Ti4GaSi (I422) / MACE-MPA-0 (machine-learned potential) / elastic tensor component C44: 62.77 GPa / Poisson's ratio (Hill): 0.328 / longitudinal acoustic velocity (polycrystalline average): 6.577 km/s / transverse sound velocity v_t of the polycrystalline aggregate: 3.329 km/s / Debye temperature Θ_D from the average sound velocity: 441.5 K
PbZn3Se3Te (P3m1) / BEEF-vdW / elastic tensor component C44: -41.76 GPa
MgHg2Zn3Se6 (P3m1) / MACE-MPA-0+D3(BJ) (machine-learned potential) / elastic tensor component C44: 12.85 GPa / Poisson's ratio (Hill): 0.365 / longitudinal acoustic velocity (polycrystalline average): 3.559 km/s / transverse sound velocity v_t of the polycrystalline aggregate: 1.640 km/s / Debye temperature Θ_D from the average sound velocity: 186.9 K
Ba5Bi2OS (P4/mmm) / MACE-MPA-0 (machine-learned potential) / elastic tensor component C44: 16.24 GPa / Poisson's ratio (Hill): 0.251 / longitudinal acoustic velocity (polycrystalline average): 3.102 km/s / transverse sound velocity v_t of the polycrystalline aggregate: 1.789 km/s / Debye temperature Θ_D from the average sound velocity: 175.1 K
Y2ScMg (P4mm) / PET-OMat-S (machine-learned potential) / elastic tensor component C44: 34.98 GPa / Poisson's ratio (Hill): 0.288 / longitudinal acoustic velocity (polycrystalline average): 4.216 km/s / transverse sound velocity v_t of the polycrystalline aggregate: 2.301 km/s / Debye temperature Θ_D from the average sound velocity: 251.4 K
TiNiSi (P-62m) / MACE-MPA-0 (machine-learned potential) / elastic tensor component C44: 125.0 GPa / Poisson's ratio (Hill): 0.296 / longitudinal acoustic velocity (polycrystalline average): 6.904 km/s / transverse sound velocity v_t of the polycrystalline aggregate: 3.713 km/s / Debye temperature Θ_D from the average sound velocity: 522.5 K
Pb2MnI6 (P-31m) / rVV10 / elastic tensor component C44: 5.86 GPa / highest spin moment of any atom: 4.533 Bohr magnetons / Poisson's ratio (Hill): 0.315
Ba2AuO2Cl (R-3m) / MACE-MPA-0 (machine-learned potential) / elastic tensor component C44: 10.43 GPa / Poisson's ratio (Hill): 0.351 / longitudinal acoustic velocity (polycrystalline average): 3.184 km/s / transverse sound velocity v_t of the polycrystalline aggregate: 1.527 km/s / Debye temperature Θ_D from the average sound velocity: 169.8 K